DFT results

Within r2SCAN, TiTa2NbC4 in Cmmm is found to have a density of electronic states g(E) within roughly 0.4 eV on either side of the Fermi level of 0.309 states/eV per atom. Within PBEsol, TiNb in Pm-3m is found to have a density of electronic states g(E) within roughly 0.4 eV on either side of the Fermi level of 1.816 states/eV per atom. In in I4/mmm was studied in revPBE, where its density of electronic states g(E) within roughly 0.4 eV on either side of the Fermi level equals 0.461 states/eV per atom. A neutral missing Nb atom in TiNbCo4 in F-43m (24 atoms per supercell) was studied in r2SCAN (remark: doubtful), where its density of electronic states g(E) within roughly 0.4 eV on either side of the Fermi level equals 1.137 states/eV per atom, its degree of spin polarisation around E_F equals -25.55 %, its total magnetic moment per cell equals 19.32 Bohr magnetons and its largest atomic spin magnetic moment equals 1.642 Bohr magnetons. Within PBE+D3(BJ), MoVS3Te in Pm (remark: doubtful) is found to have a density of electronic states g(E) within roughly 0.4 eV on either side of the Fermi level of 0.505 states/eV per atom and a degree of spin polarisation around E_F of -5.70 %. Within PW91, Ti substituting for Mn in MnPtGa in P63/mmc (25% Ti) is found to have a density of electronic states g(E) within roughly 0.4 eV on either side of the Fermi level of 0.571 states/eV per atom, a degree of spin polarisation around E_F of -16.71 %, a total magnetic moment per cell of 9.365 Bohr magnetons and a largest atomic spin magnetic moment of 3.298 Bohr magnetons. Au replacing Al in CsCl-type ScAl (substitution level 1/16) was studied in PBE, where its density of electronic states g(E) within roughly 0.4 eV on either side of the Fermi level equals 0.583 states/eV per atom. Cd substituting for Au (next to 5 In and 3 Sn) in Au2In3Sn in R-3m (8.33% Cd) was studied in r2SCAN, where its density of electronic states g(E) within roughly 0.4 eV on either side of the Fermi level equals 0.318 states/eV per atom. The (11-20) surface of SrPtAs in P63/mmc (6.5 Å film) was studied in r2SCAN (remark: doubtful), where its density of electronic states g(E) within roughly 0.4 eV on either side of the Fermi level equals 0.884 states/eV per atom. Si7C in P-43m was studied in PBE, where its density of electronic states g(E) within roughly 0.4 eV on either side of the Fermi level equals 0.083 states/eV per atom and its mixing energy relative to C and Si in the Fd-3m structure equals 176.5 meV/atom. P replacing C in HfZr3CN3 in P3m1 (substitution level 1/4) was studied in PBEsol, where its density of electronic states g(E) within roughly 0.4 eV on either side of the Fermi level equals 0.269 states/eV per atom. Within PBEsol, PtGe2 in Pnnm is found to have a density of electronic states g(E) within roughly 0.4 eV on either side of the Fermi level of 0.362 states/eV per atom. Within r2SCAN, Mn substituting for Nb in NbW2CrP2 in P4mm (1 in 4) is found to have a density of electronic states g(E) within roughly 0.4 eV on either side of the Fermi level of 0.488 states/eV per atom, a degree of spin polarisation around E_F of -0.96 % and a largest atomic spin magnetic moment of 2.281 Bohr magnetons. A neutral missing Si atom in Pd2Si in Pnma (24 atoms per supercell) was studied in LAK, where its density of electronic states g(E) within roughly 0.4 eV on either side of the Fermi level equals 0.266 states/eV per atom. Within SCAN, Ag6ZnSn in Pmm2 is found to have a density of electronic states g(E) within roughly 0.4 eV on either side of the Fermi level of 0.277 states/eV per atom. Within PBE, a neutral missing C atom (site 7 of 7) in Sn2Si6C7Ge in P3m1 (48 atoms per supercell) is found to have a density of electronic states g(E) within roughly 0.4 eV on either side of the Fermi level of 0.186 states/eV per atom. Within r2SCAN, neutral antisite Na on the Ge sublattice in ordered NaAlSi0.5Ge0.5 in P4mm (24 atoms per supercell) is found to have a density of electronic states g(E) within roughly 0.4 eV on either side of the Fermi level of 0.207 states/eV per atom. Ta substituting for Nb in NbN in Amm2 (under -1.2% of biaxial strain in the (10-10) plane, 25% Ta) was studied in r2SCAN, where its density of electronic states g(E) within roughly 0.4 eV on either side of the Fermi level equals 0.089 states/eV per atom. Within r2SCAN, a neutral Au-on-Cu antisite (12-fold site) in AuCuSb in Pmm2 (24-atom cell) is found to have a density of electronic states g(E) within roughly 0.4 eV on either side of the Fermi level of 0.317 states/eV per atom. P replacing C (next to 4 Si) in ordered Ge0.5SiSn0.5C in P3m1 (substitution level 1/8) was studied in vdW-DF-cx, where its density of electronic states g(E) within roughly 0.4 eV on either side of the Fermi level equals 0.131 states/eV per atom. W replacing Zr in A15 Zr3Sn (substitution level 1/24) was studied in WC, where its density of electronic states g(E) within roughly 0.4 eV on either side of the Fermi level equals 1.247 states/eV per atom. ordered Na0.5Li0.5Ba3N in P-6m2 was studied in WC, where its density of electronic states g(E) within roughly 0.4 eV on either side of the Fermi level equals 0.663 states/eV per atom. Within PBEsol, O replacing N (site 3 of 4) in Ta5NbN6 in Pmm2 (substitution level 1/12) is found to have a density of electronic states g(E) within roughly 0.4 eV on either side of the Fermi level of 0.139 states/eV per atom. Cu3RhCo2Al6 in Cmmm was studied in WC, where its density of electronic states g(E) within roughly 0.4 eV on either side of the Fermi level equals 0.463 states/eV per atom. In experiments on TiN (Fm-3m), the plasma energy is 7 eV. TiN in I4/mmm was studied in PBE, where its density of electronic states g(E) within roughly 0.4 eV on either side of the Fermi level equals 0.429 states/eV per atom, its direction-averaged Drude plasma frequency equals 7.666 eV, its Drude ħω_p (ab-plane component) equals 7.674 eV, its Drude plasma energy ħω_p along the c axis equals 7.648 eV, its ⟨ρλ⟩ (orientational average) equals 6.035 10⁻¹⁶ Ω m² and its in-plane ρ_0 × λ (⊥ c) equals 6.038 10⁻¹⁶ Ω m². A neutral missing Te atom (site 1 of 2) in Zr3Se4Te2 in P3m1 (36 atoms per supercell) was studied in rVV10 (remark: doubtful), where its density of electronic states g(E) within roughly 0.4 eV on either side of the Fermi level equals 0.335 states/eV per atom. In replacing Zr in ordered Hf0.5Zr0.5Se1.5Te0.5 in Pm (substitution level 1/4) was studied in r2SCAN+D3(BJ) (remark: doubtful), where its density of electronic states g(E) within roughly 0.4 eV on either side of the Fermi level equals 0.169 states/eV per atom. Within LDA, a neutral missing Ag atom (next to 8 Ag, 1 Bi, 1 Ga and 2 In) in Ag9InGaBi in P3 (36 atoms per supercell) is found to have a density of electronic states g(E) within roughly 0.4 eV on either side of the Fermi level of 0.323 states/eV per atom. Mg substituting for Ca in Ca3NbO4 in Pm-3m (1 in 12) was studied in PBEsol, where its density of electronic states g(E) within roughly 0.4 eV on either side of the Fermi level equals 0.385 states/eV per atom. A Ge substitutional in Ga-I (substitution level 1/32) was studied in PBEsol (remark: doubtful), where its density of electronic states g(E) within roughly 0.4 eV on either side of the Fermi level equals 0.241 states/eV per atom. C substituting for N in TaNbN in P3m1 (1 in 9) was studied in SCAN, where its density of electronic states g(E) within roughly 0.4 eV on either side of the Fermi level equals 0.404 states/eV per atom. An isolated sheet of ordered Ta0.5Nb0.5S2 was studied in optB88-vdW (remark: doubtful), where its density of electronic states g(E) within roughly 0.4 eV on either side of the Fermi level equals 0.643 states/eV per atom.